First-principles data

At the derived from the RPA on formation and cohesion (on r²SCAN's orbitals) level, LaY$_2$H$_6$ in I4/mmm, #139 shows a RPA formation energy per H atom of -1.09 eV. At the derived from the RPA on formation and cohesion (on r²SCAN's orbitals) level, Y$_2$ScH$_6$ in I4/mmm, #139 shows a RPA formation energy per H atom of -1.07 eV.